Computed values

| crystal | space group | case | functional | result |
|---|---|---|---|---|
| Hg₄Zn₂SeS₂Te₃ | Pm | - | DFT (PBEsol) | calculated density 7.178 g/cm^3; mean nearest-neighbor separation 2.546 Å; unit-cell parameter a 7.408 Å; lattice constant b 4.306 Å; lattice constant c 10.58 Å; β (conventional cell) 90.32 degrees |
| BiSbSe₂Te | R3m | phosphorus at the tellurium position, 1 of 7 replaced | rVV10 | substitutional energy 1.22 eV |
| Zn₃CdCl₆Br₂ | P3m1 | - | PBE+D3 | orientationally averaged effective hole mass (harmonic average) 0.895 m0 |
| HfMoC | Pnma | - | DFT (PBE) | electronic density of states near the Fermi level (within about 0.4 eV) 0.540 states/eV per atom |